Computed values

| compound | space group | system | method | remark | shear modulus G at small strain [GPa] |
|---|---|---|---|---|---|
| VN (vanadium nitride) | Fm-3m | pure shear stress on the (110) plane in the [1-10] direction | r²SCAN | in r2SCAN the structure is unstable, or nearly so, even before it's strained | 237 |
| SnS2 (tin disulfide) | P-3m1 | 1T, (0001)[1-100] shear, other stresses relaxed | r2SCAN+rVV10 | the indices depend on the axes' setting, which may be turned 180° about c from the usual one | 9.7 |